Compound & Space group & Functional & Result \\
\hline
sarcopside-type Co3(PO4)2 & - & r²SCAN+U & rms displacement at 298 K (O, a) 0.090 Å; rms displacement at 298 K (O, b) 0.080 Å; rms displacement at 298 K (O, c) 0.087 Å \\
strontium gallium phosphide (Sr3Ga2P4) & C2/c, No. 15 & r2SCAN & rms displacement at 298 K (Sr, a) 0.101 Å; rms displacement at 298 K (Sr, b) 0.095 Å; rms displacement at 298 K (Sr, c) 0.123 Å; rms displacement at 298 K (Ga, a) 0.092 Å; rms displacement at 298 K (Ga, b) 0.086 Å; rms displacement at 298 K (Ga, c) 0.093 Å \\
bismuth chromium oxide (BiCrO3) & C2/c, No. 15 & r²SCAN+U & rms displacement at 298 K (O, a) 0.084 Å; rms displacement at 298 K (O, b) 0.084 Å; rms displacement at 298 K (O, c) 0.086 Å \\
LiNbO3-type LiUO3 & - & r²SCAN+U & rms displacement at 298 K (Li, c) 0.344 Å; rms displacement at 298 K (Li, perpendicular to c) 0.102 Å; rms displacement at 298 K (U, c) 0.058 Å; rms displacement at 298 K (U, perpendicular to c) 0.065 Å; rms displacement at 298 K (O, c) 0.108 Å; rms displacement at 298 K (O, perpendicular to c) 0.092 Å \\
La3FeSiS7 & P63, No. 173 & r2SCAN & rms displacement at 298 K (La, c) 0.097 Å; rms displacement at 298 K (La, perpendicular to c) 0.088 Å; rms displacement at 298 K (Fe, c) 0.109 Å; rms displacement at 298 K (Fe, perpendicular to c) 0.165 Å; rms displacement at 298 K (Si, c) 0.078 Å; rms displacement at 298 K (Si, perpendicular to c) 0.089 Å \\
WO2F2 & Cmcm, No. 63 & r²SCAN+rVV10 & rms displacement at 298 K (F, a) 0.117 Å; rms displacement at 298 K (F, b) 0.117 Å; rms displacement at 298 K (F, c) 0.094 Å \\
BaLu2O4 & Cmcm & r2SCAN & rms displacement at 298 K (O, a) 0.078 Å; rms displacement at 298 K (O, b) 0.082 Å; rms displacement at 298 K (O, c) 0.078 Å \\
CuVO(SeO3)2 & P21/c & r²SCAN+rVV10 & rms displacement at 298 K (Cu, a) 0.111 Å; rms displacement at 298 K (Cu, b) 0.091 Å; rms displacement at 298 K (Cu, c) 0.102 Å; rms displacement at 298 K (V, a) 0.096 Å; rms displacement at 298 K (V, b) 0.074 Å; rms displacement at 298 K (V, c) 0.077 Å \\
calcium zinc molybdenum oxide (Ca2ZnMoO6) & P21/c, No. 14 & r2SCAN & rms displacement at 298 K (Ca, a) 0.088 Å; rms displacement at 298 K (Ca, b) 0.083 Å; rms displacement at 298 K (Ca, c) 0.090 Å; rms displacement at 298 K (Zn, a) 0.083 Å; rms displacement at 298 K (Zn, b) 0.080 Å; rms displacement at 298 K (Zn, c) 0.076 Å \\
strontium silver platinum oxide (Sr3AgPtO6) & R-3c, No. 167 & r2SCAN & rms displacement at 298 K (O, c) 0.090 Å; rms displacement at 298 K (O, perpendicular to c) 0.089 Å \\
barium iron tungsten oxide (Ba3Fe2WO9) & P-3m1, No. 164 & r²SCAN+U & rms displacement at 298 K (O, c) 0.083 Å; rms displacement at 298 K (O, perpendicular to c) 0.082 Å \\
yttrium gold germanide (YAuGe) & P63mc, No. 186 & r2SCAN & rms displacement at 298 K (Y, c) 0.081 Å; rms displacement at 298 K (Y, perpendicular to c) 0.096 Å; rms displacement at 298 K (Au, c) 0.145 Å; rms displacement at 298 K (Au, perpendicular to c) 0.085 Å; rms displacement at 298 K (Ge, c) 0.104 Å; rms displacement at 298 K (Ge, perpendicular to c) 0.078 Å \\
NdCrOSe2 & C2/m, No. 12 & r2SCAN & rms displacement at 298 K (Nd, a) 0.081 Å; rms displacement at 298 K (Nd, b) 0.066 Å; rms displacement at 298 K (Nd, c) 0.074 Å; rms displacement at 298 K (Cr, a) 0.068 Å; rms displacement at 298 K (Cr, b) 0.071 Å; rms displacement at 298 K (Cr, c) 0.074 Å \\
La4Al2O9 & P21/c & r2SCAN & rms displacement at 298 K (O, a) 0.091 Å; rms displacement at 298 K (O, b) 0.089 Å; rms displacement at 298 K (O, c) 0.097 Å \\
epsilon-Au3In & - & r2SCAN & rms displacement at 298 K (Au, a) 0.135 Å; rms displacement at 298 K (Au, b) 0.153 Å; rms displacement at 298 K (Au, c) 0.146 Å; rms displacement at 298 K (In, a) 0.114 Å; rms displacement at 298 K (In, b) 0.126 Å; rms displacement at 298 K (In, c) 0.134 Å \\
Rb4CuSi2O7 & P-1 & r2SCAN & rms displacement at 298 K (Si, a) 0.102 Å; rms displacement at 298 K (Si, b) 0.106 Å; rms displacement at 298 K (Si, c) 0.105 Å; rms displacement at 298 K (O, a) 0.137 Å; rms displacement at 298 K (O, b) 0.139 Å; rms displacement at 298 K (O, c) 0.141 Å \\
Li2NiO2 & Immm & r²SCAN+U & rms displacement at 298 K (Li, a) 0.099 Å; rms displacement at 298 K (Li, b) 0.094 Å; rms displacement at 298 K (Li, c) 0.105 Å; rms displacement at 298 K (Ni, a) 0.054 Å; rms displacement at 298 K (Ni, b) 0.079 Å; rms displacement at 298 K (Ni, c) 0.062 Å \\
calcium iron fluoride (CaFeF5) & P21/c, No. 14 & r²SCAN+U & rms displacement at 298 K (Ca, a) 0.092 Å; rms displacement at 298 K (Ca, b) 0.089 Å; rms displacement at 298 K (Ca, c) 0.093 Å; rms displacement at 298 K (Fe, a) 0.083 Å; rms displacement at 298 K (Fe, b) 0.085 Å; rms displacement at 298 K (Fe, c) 0.079 Å \\
sodium cobalt selenide (Na6CoSe4) & P63mc, No. 186 & r2SCAN & rms displacement at 298 K (Na, c) 0.165 Å; rms displacement at 298 K (Na, perpendicular to c) 0.155 Å; rms displacement at 298 K (Co, c) 0.121 Å; rms displacement at 298 K (Co, perpendicular to c) 0.113 Å; rms displacement at 298 K (Se, c) 0.132 Å; rms displacement at 298 K (Se, perpendicular to c) 0.124 Å \\
rubidium chromium selenide (RbCrSe2) & R3m, No. 160 & r2SCAN & rms displacement at 298 K (Rb, c) 0.116 Å; rms displacement at 298 K (Rb, perpendicular to c) 0.128 Å; rms displacement at 298 K (Cr, c) 0.088 Å; rms displacement at 298 K (Cr, perpendicular to c) 0.081 Å; rms displacement at 298 K (Se, c) 0.089 Å; rms displacement at 298 K (Se, perpendicular to c) 0.089 Å \\
CaVTeO6 & P-31c & r2SCAN & rms displacement at 298 K (Ca, c) 0.079 Å; rms displacement at 298 K (Ca, perpendicular to c) 0.097 Å; rms displacement at 298 K (V, c) 0.090 Å; rms displacement at 298 K (V, perpendicular to c) 0.078 Å; rms displacement at 298 K (Te, c) 0.086 Å; rms displacement at 298 K (Te, perpendicular to c) 0.071 Å \\
PtSiS & Pca21, No. 29 & r2SCAN & rms displacement at 298 K (S, a) 0.062 Å; rms displacement at 298 K (S, b) 0.062 Å; rms displacement at 298 K (S, c) 0.062 Å \\
LaYCu2O2S2 & P4mm, No. 99 & r2SCAN & rms displacement at 298 K (La, c) 0.081 Å; rms displacement at 298 K (La, perpendicular to c) 0.070 Å; rms displacement at 298 K (Y, c) 0.078 Å; rms displacement at 298 K (Y, perpendicular to c) 0.077 Å; rms displacement at 298 K (Cu, c) 0.144 Å; rms displacement at 298 K (Cu, perpendicular to c) 0.145 Å \\
CuSeO4·H2O & P-1, No. 2 & r2SCAN & rms displacement at 298 K (Se, a) 0.080 Å; rms displacement at 298 K (Se, b) 0.089 Å; rms displacement at 298 K (Se, c) 0.090 Å; rms displacement at 298 K (O, a) 0.107 Å; rms displacement at 298 K (O, b) 0.120 Å; rms displacement at 298 K (O, c) 0.120 Å \\
sodium iron fluoride (NaFeF3) & Pnma, No. 62 & r²SCAN+U & rms displacement at 298 K (F, a) 0.122 Å; rms displacement at 298 K (F, b) 0.135 Å; rms displacement at 298 K (F, c) 0.125 Å \\
CaZn2TeO6 & R3 & r2SCAN & rms displacement at 298 K (Ca, c) 0.086 Å; rms displacement at 298 K (Ca, perpendicular to c) 0.079 Å; rms displacement at 298 K (Zn, c) 0.116 Å; rms displacement at 298 K (Zn, perpendicular to c) 0.088 Å; rms displacement at 298 K (Te, c) 0.063 Å; rms displacement at 298 K (Te, perpendicular to c) 0.061 Å \\
Mg2Al2Se3S2 & P-3m1, No. 164 & r²SCAN+rVV10 & rms displacement at 298 K (S, c) 0.099 Å; rms displacement at 298 K (S, perpendicular to c) 0.106 Å \\
zinc indium chromium sulfide (ZnInCrS4) & Imma, No. 74 & r2SCAN & rms displacement at 298 K (Zn, a) 0.093 Å; rms displacement at 298 K (Zn, b) 0.102 Å; rms displacement at 298 K (Zn, c) 0.095 Å; rms displacement at 298 K (In, a) 0.098 Å; rms displacement at 298 K (In, b) 0.087 Å; rms displacement at 298 K (In, c) 0.096 Å \\
potassium lithium cadmium chloride (K2LiCdCl5) & Cmc21, No. 36 & r²SCAN+rVV10 & rms displacement at 298 K (K, a) 0.143 Å; rms displacement at 298 K (K, b) 0.169 Å; rms displacement at 298 K (K, c) 0.188 Å; rms displacement at 298 K (Li, a) 0.160 Å; rms displacement at 298 K (Li, b) 0.197 Å; rms displacement at 298 K (Li, c) 0.183 Å \\
KTe3O6F & R-3, No. 148 & r2SCAN & rms displacement at 298 K (K, c) 0.145 Å; rms displacement at 298 K (K, perpendicular to c) 0.156 Å; rms displacement at 298 K (Te, c) 0.125 Å; rms displacement at 298 K (Te, perpendicular to c) 0.100 Å; rms displacement at 298 K (O, c) 0.154 Å; rms displacement at 298 K (O, perpendicular to c) 0.130 Å \\
nickel palladium telluride (NiPd2Te2) & Ibam, No. 72 & r2SCAN & rms displacement at 298 K (Te, a) 0.089 Å; rms displacement at 298 K (Te, b) 0.096 Å; rms displacement at 298 K (Te, c) 0.090 Å \\
rubidium lithium chromium oxide (RbLiCrO4) & P31c, No. 159 & r2SCAN & rms displacement at 298 K (Rb, c) 0.135 Å; rms displacement at 298 K (Rb, perpendicular to c) 0.150 Å; rms displacement at 298 K (Li, c) 0.126 Å; rms displacement at 298 K (Li, perpendicular to c) 0.140 Å; rms displacement at 298 K (Cr, c) 0.103 Å; rms displacement at 298 K (Cr, perpendicular to c) 0.113 Å \\